Cd2Zn2S3Se (space group P3m1), same cell size and shape as Mg2Zn2S3Se by PBEsol -> average nearest-neighbor distance 2.351 Å, mean distance d_avg of the 4 nearest atoms from the Cd site 2.475 Å
KLuTe2 (space group P63/mmc) by MACE-MPA-0 (machine-learned potential) (remark: without LO-TO splitting) -> maximum zone-center phonon frequency (no LO-TO splitting) 152 cm-1
Ni12In2AlGa (space group I4/mmm), -2.4% biaxial strain in the (001) plane by TM -> average DOS within approximately ±0.4 eV of the Fermi level 0.807 states/eV per atom, spin polarisation near the Fermi level -35.87 %, maximum local spin moment 0.370 Bohr magnetons
BeZn2Se2Te (space group P3m1), under biaxial strain of +2.25% in the (10-10) plane by HSE06 -> computed direct band gap 1.351 eV, directionally averaged hole effective mass (harmonic mean) 0.331 m_0, strain energy 8.234 meV atom⁻¹, average in-plane stress (tensile positive) 2.570 GPa
β-V2O5 (space group P21/m), +2% biaxial strain in the (001) plane by r2SCAN+D3(BJ) -> directionally averaged hole effective mass (harmonic mean) 2.150 m_0, strain energy 7.116 meV atom⁻¹, average in-plane stress (tensile positive) 5.146 GPa
TaSiC2 (space group Pmm2) by TPSS -> ΔH_f 0.42 eV/atom
Hf-Ni-Zn-Ga compound Hf2Ni4ZnGa (space group P-3m1), uniaxial [1-100] strain of -0.8% by r2SCAN -> reflectivity at 589 nm 47.49 %, refractive index at 589 nm 2.627, extinction coefficient k at 589 nm 2.619, refractive index at 193 nm 1.443, extinction coefficient k at 193 nm 2.258
hafnium zirconium nitride (HfZrN2) (space group P-6m2) by r2SCAN (remark: doubtful) -> average band velocity magnitude at E_F 4.718 10⁵ m/s
Be4CdSe2Te3 (space group R3m) by r2SCAN -> computed direct band gap 2.354 eV
rubidium copper fluoride (RbCuF6) (space group R-3), same cell size and shape as CsCuF6 by r2SCAN -> G_H 4.20 GPa, E_Hill 10.72 GPa, single-crystal elastic constant C11 16.11 GPa, single-crystal elastic constant C12 5.03 GPa, single-crystal elastic constant C13 3.62 GPa, single-crystal elastic constant C33 14.99 GPa
cesium indium bismuth bromide (Cs2InBiBr6) (space group Fm-3m), under biaxial strain of -1% in the (001) plane by GW (G0W0 from r2SCAN) -> computed direct band gap 1.610 eV
Ga4AlP2As3 (space group Imm2), under biaxial strain of -2.4% in the (010) plane by HSE06 (remark: doubtful) -> extinction coefficient k at 589 nm 0.016
gallium aluminum arsenide (Ga4Al3As7) (space group C2), 62% unlike-species pairs, C2 ordering by GFN1-xTB (tight binding) -> G_H 29.00 GPa, E_Hill 75.10 GPa, Poisson's ratio (Hill) 0.295, empirically predicted hardness H_V 4.379 GPa, longitudinal sound speed in the polycrystalline material 4.673 km s⁻¹, isotropic aggregate V_S 2.520 km s⁻¹
uranium nickel phosphide (UNiP2) (space group P4/nmm) by AM05 -> magnetization M 0.25 μB per atom
C12H14N4O2 (space group P21/c), 6 GPa by r2SCANh -> computed direct band gap 4.032 eV
coesite (silica) (space group C2/c), uniaxial [001] strain of -2.4% by BKS (force field) -> strain energy 2.436 meV atom⁻¹, σ_uniaxial (tensile > 0) -2.839 GPa